Simulation summary

Mo (space group Im-3m), Ta-C pair (Ta on Mo's site and interstitial C), 108-site supercell, 1.99 Å apart, sharing 4 host neighbours, C beside 5 Mo / r2SCAN meta-GGA / relaxation volume change ΔV_rel on pairing 0.3 Å3 / largest shift in position of any host atom 0.39 Å / Bader charge on Ta 0.79 e / closest Ta-Mo contact 2.64 Å / off-centre shift of tantalum relative to its lattice site 0.37 Å / Bader charge on C -1.56 e
NiSi (space group Pnma), As-H pair (As on Si's site and interstitial H), MnP type structure, 96-site supercell, 2.15 Å apart, sharing 2 host neighbours, H beside 3 Ni and 1 Si / r2SCAN meta-GGA / relaxation volume change ΔV_rel on pairing 0.6 Å3 / largest shift in position of any host atom 0.17 Å / Bader charge on As -0.13 e / closest As-Ni contact 2.25 Å / off-centre shift of arsenic relative to its lattice site 0.11 Å / Bader charge on H -0.36 e